Crystal & System & Theory & Remark & Result \\
\hline
pristine W(110) & tetrakis(dimethylamido)zirconium adsorbed on a full inhibitor layer of acetic acid (bound by AcOH → C2H3O2* + ½ H2; 7.4 per nm²), less one molecule per cell,, 1.48 nm² supercell & r²SCAN+rVV10 & not checked against measurements & molecular adsorption energy (negative if bound) -0.56 eV \\
third transition state in the aqueous cleavage of the Si-Si bond of Si(SiH3)(OH)F-SiH3 (a cluster model of silicon) by OH⁻ & 3 further explicit waters, etchant at 1 mol/L, associative path; at this point: H transfer & B3LYP-D4/C-PCM & - & Si-Si distance (bond to the leaving group) 4.157 Å; magnitude of the imaginary frequency 761 cm-1 \\
bare alpha-Al$_2$O$_3$(0001) & reaction AlCl3(PMe3)2* + 3 H* (on O) → Al vacancy holding 3 H + AlCl3(PMe3)2(g) at a top Al atom (originally bonded to 3 O), 1.37 nm² surface cell & rev-vdW-DF2//r²SCAN+rVV10 & not checked against measurements; a state may be metastable & desorption energy of the etch product 2.04 eV \\
Al(C$_2$H$_5$)I(a) → AlI(a) + C$_2$H$_5$(a), Al$_3$Sc(111), Al/Sc termination & - & harmonic transition-state theory on r²SCAN+rVV10//rev-vdW-DF2 & the same calculation in rev-vdW-DF2 missed its lab check on barriers & log10 of the forward rate constant in s⁻¹ (200 °C) 0.4; log10 of the forward rate constant in s⁻¹ (300 °C) 2.4; log10 of the forward rate constant in s⁻¹ (400 °C) 3.8; log10 of the backward rate constant in s⁻¹ (300 °C, per site at unit coverages) 4.9 \\
nitrogen substituting for oxygen in amorphous Ga$_2$O$_3$ & at the position of a host O atom formerly bound to Ga (1.90 Å), Ga (1.90 Å) and Ga (1.98 Å) & DD-PBE0 & a learned potential made the glass; not checked against measurements, and a related check on crystals missed; one site in one model & transition level below conduction band (+1/-1) 2.47 eV; transition level above valence band (+1/-1) 2.51 eV \\
dissociative electron attachment to gas-phase AsOBr$_2$ yielding AsOBr⁻ + Br & - & PBE0-D3(BJ)//ωB97X-D3(BJ) & not checked against measurements & thermochemical threshold energy at 0 K -0.84 eV \\
AlCl3-adsorbed hydroxylated bixbyite In2O3 (111) surface, 3.4 bridging OH groups/nm² & associative (non-dissociative) adsorption at 0.56 nm⁻² & HSE06-D3//r²SCAN+rVV10 & not checked against measurements; at best metastable, as a reacted form is lower in r2SCAN+rVV10 & adsorption energy (against half a free Al2Cl6 molecule) -2.71 eV \\
(100) HfF$_4$ surface & ligand transfer F* + BBr3 → Br* + BFBr2, which hands Br to a top Hf atom (originally bonded to 6 F), 1.52 nm² surface cell & r²SCAN+rVV10 & - & length of the new Br-Hf bond in the product 2.45 Å \\
bare Ru(0001) versus amorphous TiO2 with 4.1 OH per nm² & initial uptake of tricarbonyl(trimethylenemethane)ruthenium after the inhibitor trimethoxy(propyl)silane (100 Pa; a layer with a one-molecule gap in each cell wherever it stays), precursor at 10 Pa & transition-state theory on optB88-vdW//r²SCAN+rVV10 (no better than guessing on published processes) & r2SCAN+rVV10 missed its lab check on sticking probabilities; first steps on ideal surfaces, not a film's selectivity; one patch of a glass that a learned potential made; the limits are for a further step that takes 1 s or no time; this approach missed its lab check on selectivity; uptake on Ru(0001) may be too high & lower limit of log10 of the uptake rate on Ru(0001) over that on TiO2 (250 °C) 7.8; lower limit of log10 of the uptake rate on Ru(0001) over that on TiO2 (350 °C) 7.3; upper limit of log10 of the uptake rate on Ru(0001) over that on TiO2 (250 °C) 9.6; upper limit of log10 of the uptake rate on Ru(0001) over that on TiO2 (350 °C) 10.9 \\
CH$_2$NH$_2$* → CH$_2$* + NH$_2$* on Mo(110) & - & RPBE//rev-vdW-DF2 & not checked against measurements & reaction energy (each species adsorbed separately) -0.86 eV \\
isolated system of one neutral osmium atom and one neutral bismuth atom & state: lowest found, energy reference: free atoms & scalar-relativistic PBE0 & not checked against measurements; lacks spin-orbit coupling, which matters here & interaction energy (2 Å apart) 1.471 eV; interaction energy (2.2 Å apart) -1.370 eV; interaction energy (2.4 Å apart) -2.108 eV \\
TaCl$_4$ adsorbed on the N-terminated (10-11) surface of ε-TaN & - & detailed balance with unit sticking on RPBE//rev-vdW-DF2 & the same calculation in rev-vdW-DF2 missed its lab check on binding energies & log10 of the desorption rate constant in s⁻¹ (200 °C) -15.3; log10 of the desorption rate constant in s⁻¹ (300 °C) -9.4; log10 of the desorption rate constant in s⁻¹ (400 °C) -5.3 \\
gaseous i-C3F7OCH3⁺ & doublet, cation of: heptafluoroisopropyl methyl ether & ωB97X-D3(BJ) & - & shortest C-H bond length 1.095 Å; longest C-H bond length 1.105 Å; shortest C-O bond length 1.335 Å; longest C-O bond length 1.445 Å; shortest C-F bond length 1.311 Å; longest C-F bond length 1.325 Å \\
Sb adatom on free-standing single-layer 1H-MoS$_2$ containing three empty S columns about one ring & at the first-order saddle point of the penetration path & r²SCAN+rVV10 & - & distance from the sheet's mid-plane 0.00 Å; Bader charge of Sb -0.63 e; Hirshfeld moment of Sb 0.00 μB; net spin moment 1 μB; shortest Sb-Mo distance 2.52 Å; deformation energy of the sheet 3.12 eV \\
unsupported 5-cation-layer (111) slab cleaved from ferroelectric o-Hf$_{0.5}$Zr$_{0.5}$O$_2$ (Pca21) & polar axis c, Hf and Zr in alternate planes, at -3% biaxial strain, bare, faces named by its polarization as cut & PBEsol on r²SCAN+rVV10 geometries & not checked against measurements; the film left that phase as it relaxed, and what it became depends on the search & excess energy per surface area (mean of both faces, relative to the equally strained crystal) 1.065 J/m²; energy relative to the bulk monoclinic (P21/c) phase without strain 410.4 meV per cation; vacuum level at the polarization's positive face minus that at its negative face 0.35 eV \\
1.85 at.% In-substituted Ge (Fd-3m, impurity density 8.1×10²⁰ cm⁻³) & non-SOC calculation, ordered array of neutral impurities, host at its undoped r2SCAN lattice constants, conduction band edge defined at L & TASK on r²SCAN geometries & not checked against measurements & band velocity relative to the undoped band's (corrected for the array's band folding, at the Fermi surface) 0.99; spectral weight kept by the unfolded band (at the Fermi surface) 85 %; share of the band on In (at the Fermi surface) 6.3 %; share of the band on the replaced atom before doping (at the Fermi surface) 1.9 % \\
(Zn, Zr)-codoped w-Al$_{0.75}$Sc$_{0.25}$N with Zn on 8.33% and Zr on 8.33% of cation sites & no applied stress, one SQS realization with cell contents Al$_{28}$Sc$_{12}$Zr$_4$Zn$_4$N$_{48}$ & HSE06 & not checked against measurements & lattice constant a 3.290 Å; lattice constant c 5.015 Å \\
methylated amorphous SiO$_2$ with 2.8 Si-CH$_3$/nm² and 1.4 OH/nm² (model of SiOCH) & reaction O-H* + Ta(NMe2)5 → O-Ta(NMe2)4* + HNMe2 (Ta(NMe2)5 = pentakis(dimethylamido)tantalum) at a full inhibitor layer of acetic acid (bound by AcOH + OH* → C2H3O2* + H2O; 0.7 per nm²), 1.45 nm² supercell & optB88-vdW//r²SCAN+rVV10 & not checked against measurements; one patch of a glass that a learned potential made; the slab may have a lower form & transition-state energy (relative to the separated reactants) -0.05 eV; activation barrier (from the adsorbed state) 0.88 eV; shift of the transition-state energy by the inhibitor (inhibited less uninhibited surface, each at its best site) 1.11 eV; reaction energy (from the separated reactants to the adsorbed products) -1.29 eV; reaction energy (from the separated reactants to the separated products) -1.01 eV \\
gaseous Mo(NtBu)2Br2 & name: dibromobis(tert-butylimido)molybdenum & ωB97M-V//ωB97X-D3(BJ) & not checked against measurements & vertical ionization energy 8.84 eV; adiabatic ionization energy 8.19 eV; vertical electron affinity 1.29 eV; adiabatic electron affinity 1.94 eV; anion vertical detachment energy 2.41 eV \\
4H-silicon carbide & point defect Ir$_\text{i}$, spin magnetic moments of 1 and 0 μB in charge states +2 and +1, respectively, metastable in charge state +2 & HSE06 & one charge is never the lowest (negative U); such barriers missed their lab check, and real ones can be far lower & classical capture barrier from the configuration-coordinate curves (hole capture at charge +1) 0.01 eV; Marcus capture barrier (hole capture at charge +1) 0.01 eV \\
hydroxylated monoclinic ZrO$_2$(-111) facet bearing 4.5 bridging OH groups per square nanometer & reaction [C4H10O3P]H* + MoO2Cl2 → [C4H10O3P]MoOCl2(OH)* at a full inhibitor layer of butylphosphonic acid (bound by BuPO3H2 + OH* → PC4H10O3* + H2O; 4.5 per nm²), less one molecule per cell,, 1.33 nm² supercell & optB88-vdW//r²SCAN+rVV10 & not checked against measurements; a chelated product may be lower; the reference layer relaxed to a lower form & reaction energy (from the separated reactants to the adsorbed products) -0.30 eV \\
rupture of the Si–N linkage upon OH⁻ attack on Si(NH2)3–NHSi(OH)3 (a molecular model of silicon nitride) in aqueous media & microsolvated by 3 extra waters, 1 mol/L etchant, associative route & r²SCAN-D4/SMD//B3LYP-D4 & this method missed its lab check; ωB97M-V's Si-N barriers are far below those from measured etch rates & Gibbs energy barrier at 25 °C (largest rise from the reactants or any minimum reached first) 49.2 kJ/mol; log10 of the Eyring rate per bond in s⁻¹ (25 °C, 1 mol/L of etchant) 4.2 \\
Si-O bond breaking by H$_2$SO$_4$(aq) in SiO$_2$ modeled as a Si(OH)F$_2$-OSiH$_3$ cluster & microsolvated by 3 additional H2O, c(preassociated etchant) = 1 mol/L, associative path & ωB97M-V/C-PCM//B3LYP-D4 & this method missed its lab check; the change with temperature is unreliable & log10 of the Eyring rate per bond in s⁻¹ (80 °C, 1 mol/L of preassociated etchant) 0.9; log10 of the Eyring rate per bond in s⁻¹ (160 °C, 1 mol/L of preassociated etchant) 1.2 \\
atomic F adsorbed on fluorinated anatase TiO2(001), with 4.7 terminal F per nm² & coverage of 0.78 nm⁻² & r²SCAN+rVV10 & distant slab atoms move, so it may depend on the cell's size; the real surface's reconstruction is left out & shortest bond from adsorbate F to surface Ti 1.75 Å \\